crystal & space group & theory & result \\
\hline
La2Mg16Bi & R3m & DFT-r2SCAN & states at Fermi level with spin-orbit coupling 0.41 per eV per atom \\
tetragonal V$_{2}$RhPt & P4/mmm & DFT-r2SCAN & width of hyperbolic range 0.00 eV; mean interband ε2 from 800 to 2500 nm 32 \\